With HSE06 on r2SCAN geometries, we obtain for a Ga atom (bonded to 4 O; 3.02 Å from the defect) at interstitial H (charge +1; as a hydroxyl; nearest metals Ga at 2.3 Å, Ga at 2.4 Å, Ga at 2.7 Å, Ga at 3.0 Å and Ga at 3.0 Å) in amorphous indium gallium zinc oxide with an atomic ratio of In:Ga:Zn = 1:4:1 (remark: such values missed their lab check; a learned potential made the glass) a ⁷¹Ga QCC (C_Q) of 12.5 MHz.
With LAK on r2SCAN geometries, we obtain for an O atom (bonded to 1 In and 3 Zn; 3.78 Å from the defect) at an O vacancy (charge 0; the missing O was bonded to 2 In and 2 Zn; nearest metals In at 1.9 Å, In at 1.9 Å, Zn at 2.2 Å, Zn at 2.3 Å and Ga at 3.4 Å) in a-InGaZnO4 (cooling rate 3 K/ps) (remark: such values missed their lab check; a learned potential made the glass) a ¹⁷O quadrupole coupling constant (C_Q) of -2.91 MHz.
Calculations on the S-vacancy pair (SAs–VGa) in zinc-blende GaAs [F-43m, no. 216] (charge -2, atom: As with 3 Ga at 2.42 to 2.43 Å, 2.2 Å from the defect) with r2SCAN ΔSCF (remark: such values missed their lab check; one k-point can split like atoms by about 0.3 eV) yield a ΔE_B(As 3d) relative to the perfect crystal of -1.14 eV, an initial-state As 3d binding-energy shift with respect to the pristine crystal of -1.12 eV and a final-state contribution to the As 3d core-level shift relative to the perfect crystal of -0.02 eV.
Calculations on out-diffusion of C at the ferromagnetically ordered Co(0001) surface (2.1 C atoms/nm², from its most stable site 2.15 to 4.3 Å deep to that up to 2.15 Å deep) with RPBE on rescaled rev-vdW-DF2 geometries (remark: the same calculation in rev-vdW-DF2 missed its lab check; a lower route may have been missed) yield an effective barrier for the overall process, ZPE not included of 1.75 eV.
With HSE06 (partly with r2SCAN force constants) + T-matrix and Boltzmann transport, we obtain for interstitial B in zinc-blende AlP [F-43m] (charge +1, no free-carrier scattering, 1e20 defects/cm³) (remark: the same calculation in r2SCAN missed its lab check on dopants that give free carriers; the defect's scattering is probably a little low; from a small supercell, whose images affect the defect strongly) a lattice contribution to the thermal conductivity at 200 K of 66.6 W/m·K, a lattice contribution to the thermal conductivity at 400 K of 37.7 W/m·K and a lattice contribution to the thermal conductivity at 600 K of 27.0 W/m·K.
With RPBE ΔSCF on r2SCAN+rVV10 geometries, we obtain for an N atom (in C8H21N2Si; bonded to H, C and Si) of reacted SiH2(NHtBu)2 (split into C8H21N2Si (on O) and H (on Mo)) on half-monolayer (2×1) phase of O in triply coordinated sites on Mo(110) (coverage 0.55 per nm²) (remark: not checked against measurements; other products may be lower) a core-level N 1s binding-energy shift (relative to N bonded to H, C and Si in gaseous SiH2(NHtBu)2, after adding the adsorbate-free surface's work function) of -0.03 eV.
Calculations on the surface reaction H2O2(ads) → 2 OH(ads) on Ir(111) with CH2CHCH2 preadsorbed at a coverage of 2.9 nm⁻² (1.03 nm² cell) with harmonic transition-state theory on RPBE//rev-vdW-DF2 yield a log10 of the forward rate constant in s⁻¹ at 200 °C of 8.9, a log10 of the forward rate constant in s⁻¹ at 300 °C of 9.5, a log10 of the forward rate constant in s⁻¹ at 400 °C of 10.0 and a log10(k_rev/s⁻¹) at 300 °C, per site at unit coverages of -7.9.
With r²SCAN, we obtain for Sn substituting for Au at the Σ7 (321)[-111] symmetric tilt grain boundary in fcc Au (one Sn atom per 0.32 nm² of boundary, pulled along its normal at 0 K with the lateral lattice held, 44-site bicrystal 5.1 Å across at its narrowest with boundaries 12 Å apart, strain counted from the clean bicrystal's length, tension positive) (remark: not fully relaxed) a tensile stress at 12% strain of 6.3 GPa.
With LAK on r2SCAN geometries, we obtain for ZnO (P63mc) with As on 2.78% of the Zn sites (1.2×10²¹ cm⁻³) (periodic array of neutral dopants, at the undoped r2SCAN lattice, site symmetry m, no spin-orbit coupling) (remark: not checked against measurements; another form is close in energy, and other methods may prefer it) a doping shift ΔE_v of the lowest-energy component of the split VB edge of -0.028 eV, a SW of the lowest VBM sublevel of 42 %, a doping-induced shift of the second-lowest VBM-derived level of 0.027 eV and a spectral weight of the second-lowest sublevel of the split valence band edge of 39 %.
With HSE06 ΔSCF on r2SCAN+rVV10 geometries, we obtain for a surface O atom (bonded to H and Zn; accepting an H bond from O; 0.6 Å above the adsorbate-free surface's top heavy atom) beside the adsorbed product of the step O-H* + ZrCp(NMe2)3 → O-Zr(C5H5)(NMe2)2* + HNMe2 on hydroxylated (0001) slab of wurtzite ZnO (bridging OH: 5.6 nm⁻²) (coverage 0.92 per nm²) (remark: its lab check passed, but had no case like this; the slab has an unscreened polarization field; the slab's own field lowers the top's lines by roughly 0.2 eV against the substrate's; the product may have lower forms) an E_B(O 1s) (adsorbate-free surface E_vac = 0, calibrated to one experimental line) of 533.66 eV and a XPS chemical shift of O 1s from the substrate component of 0.54 eV.
Calculations on gaseous CHClBr (name: bromochloromethyl radical) with binary-encounter-Bethe (BEB) theory on G0W0 levels//ωB97X-D3(BJ) (remark: this method missed its lab check) yield a peak electron-impact TICS of 9.99 Å².
Calculations on an O atom (neighbours Ga at 1.82 Å (which has 4 O), Ga at 1.86 Å (4 O), Zn at 1.96 Å (4 O); 3.9 Å from the defect) at an O vacancy with one H 2.3 Å away (charge -1; as H on metal; the missing O was bonded to 2 Ga and 1 Zn; the metals nearest to the vacant site are Zn at 1.2 Å, Ga at 1.7 Å, Ga at 2.5 Å, Ga at 3.0 Å and Ga at 3.1 Å) in amorphous ternary oxide containing gallium and zinc in a mole ratio of 2 to 1 with HSE06 on r2SCAN geometries (remark: such values missed their lab check; a learned potential made the glass; metals trap two of the electrons) yield a ¹⁷O quadrupole coupling constant (C_Q) of 4.12 MHz and a quadrupolar asymmetry parameter η_Q of 0.43.
Calculations on the ligand transfer F* + Ga(NMe2)3 → NMe2* + GaF(NMe2)2, which hands NMe2 to a top Al atom (originally bonded to 3 O and 3 F) on fluorinated α-Al2O3(0001) with 15.3×10¹⁴ F/cm² (1.37 nm² cell) with RPBE//r2SCAN+rVV10 (remark: not checked against measurements) yield an E_ads of the reactant prior to reaction (more negative = stronger binding) of 0.50 eV and a ΔE_r between separated reactants and separated products, surface in its lowest-lying structure found of 1.87 eV.
Calculations on the silyl-transfer reaction CrO2Cl2 + SiHCl3 → CrO2(SiCl3)Cl + HCl in the gas phase with ωB97X-D3(BJ) (remark: a species has a lower, rearranged form) yield a reaction entropy change ΔS at 298 K and a pressure of 1 bar of -7.3 J/(mol K) and a ZPE contribution to the enthalpy of reaction of -7.8 kJ/mol.
Calculations on the etch step (*C)3CH + NF2(g) → (*C)3C• + NHF2(g) (NF2• taking H) on H-terminated diamond(111) with a single H on every uppermost C atom (0.88 nm² cell) with RPBE//r2SCAN+rVV10 (remark: not checked against measurements) yield a reaction energy from separated reactants to separated products of 1.04 eV, a ΔE (separated reactants → adsorbed products) of 0.99 eV and an energy required to desorb the volatile reaction product of 0.05 eV.
Calculations on the reaction Cl* → Cl(g) (desorption of a radical) at a surface In atom on otherwise H-covered InN(0001) (H on three top atoms in four, a neighbouring In bears H, 1.30 nm² cell) with HSE06-D3(BJ)//r2SCAN+rVV10 (remark: not checked against measurements) yield an energy cost of desorption of 3.80 eV.
Calculations on the Sr-Cu pair (Sr_{Hf}–Cu_{i}) in monoclinic HfO2 (charge +2, spin 1/2, about C1 symmetry, nucleus: Sr with 7 O at 2.28 to 2.53 Å, part of the defect, 2.37 Å from the atom with the most spin) with HSE06 yield a N_f↑ − N_f↓ in the atom's PAW sphere of 0.002 electrons.
Calculations on an O atom (neighbours Zn at 1.97 Å (which has 3 O), Zn at 1.98 Å (4 O), Zn at 1.98 Å (3 O), Zn at 1.98 Å (4 O); 2.65 Å from the defect) at an O vacancy (charge 0; the missing O was bonded to 4 Zn; nearest metals Zn at 1.5 Å, Zn at 1.8 Å, Zn at 1.9 Å, Zn at 2.5 Å and Zn at 3.3 Å) in amorphous ternary oxide containing gallium and zinc in a mole ratio of 1 to 5 (1 eV broadening, energy scale calibrated to ZnO's measured peak) with r2SCAN with a full core hole (remark: not checked against measurements; a learned potential made the glass) yield a X-ray absorption cross-section σ at O K-edge peak 1 of 3 of 0.90 Mb, a X-ray absorption cross-section σ at the 2nd of 3 O K-edge peaks of 0.99 Mb and a peak absorption cross section σ_peak at the oxygen K edge (3rd peak out of 3) of 0.53 Mb.
With r²SCAN, we obtain for the Al-Zr pair (AlGa–ZrGa) in beta-Ga2O3 [C2/m, no. 12] (charge +1, on the Ga site with 6 O at 1.94 to 2.07 Å) (remark: such values missed their lab check) an initial-state ΔBE(O 1s) vs. defect-free crystal (single atom at r = 3.2 Å from defect center) of 0.12 eV, an initial-state ΔBE(O 1s) vs. defect-free crystal (single atom at r = 3.3 Å from defect center) of 0.22 eV, an initial-state O 1s BE shift vs. pristine bulk (one atom at 3.4 Å from the defect center, lower-valued of 2 distinct environments there) of 0.39 eV, an initial-state O 1s core-level binding energy shift relative to the pristine crystal for an atom 3.4 Å from the defect center (higher value of 2 inequivalent site types at that distance) of 0.67 eV and an initial-state ΔBE(O 1s) vs. defect-free crystal (single atom at r = 3.6 Å from defect center) of 0.55 eV.
Calculations on a substitutional Nb atom in the top layer of Cu(111) with rev-vdW-DF2 yield a Nb height above the topmost atoms of the clean surface of 0.13 Å, a Nb displacement from the ideal lattice site of 0.13 Å, a minimum Nb–Cu interatomic distance of 2.59 Å, an AIM atomic charge q_Nb of 0.88 e and a maximum host-atom displacement Δr_max of 0.05 Å.
Calculations on Pb on Se's site in free-standing monolayer 2H-MoSe2 with dielectric-dependent range-separated hybrid r2SCAN (remark: such values missed their lab check) yield a (+/0) defect level above the top of the valence band of 0.56 eV, a (+/0) defect level below the bottom of the conduction band of 1.88 eV, a (+1/0) charge transition level relative to the vacuum level of -5.43 eV, a (0/−) defect level above the top of the valence band of 1.69 eV, a (0/−) defect level below the bottom of the conduction band of 0.75 eV and a (0/-1) charge transition level relative to the vacuum level of -4.30 eV.
With transition-state theory on r2SCAN+rVV10 with PBEsol's prefactor, we obtain for a single Cu adatom at a B step (with a triangular microfacet) of Ti(0001) (remark: this method missed its lab check on barriers; only a scale, as the barrier is under 3 kT) an adatom jump rate per path on the terrace at 250 °C of 2e+11 s⁻¹ and an adatom jump rate per path on the terrace at 400 °C of 3.2e+11 s⁻¹.
With r2SCAN+rVV10, we obtain for the ZrSSe-over-PtSe2 heterostructure (S-Zr-Se upward) with a top-layer displacement of 5/6 along the long cell diagonal relative to AbC CbA stacking (sites lettered from the bottom, anions in capitals, strained to a common lattice, AbC AcB is at 1/3) (remark: not checked against measurements) a total energy relative to the AbC AcB stacking of 33.04 meV per unit cell, a spacing of the atomic planes bounding the van der Waals gap of 3.396 Å and a Δφ (electrostatic potential in vacuum, above minus below) of -155.3 mV.
Calculations on the aqueous cleavage of the B-O bond of BF2-OSi(OH)3 (a cluster model of borosilicate glass) by H3PO4 (3 further explicit waters, etchant at 1 mol/L, associative path) with ωB97M-V/SMD//B3LYP-D4 (remark: this method missed its lab check; rough, as its top isn't a saddle) yield a ΔE‡_elec(gas) contribution to ΔG‡ (25 °C) of 24.3 kJ/mol, a continuum solvation correction ΔΔG_solv to the free-energy barrier at 25 °C of 61.4 kJ/mol, a contribution of the zero-point energy change to the free energy of activation at 25 °C of -3.7 kJ/mol, a ΔH_therm contribution to ΔG‡(25 °C) of 1.0 kJ/mol and a -TΔS term in the Gibbs free energy barrier at 25 °C of -5.3 kJ/mol.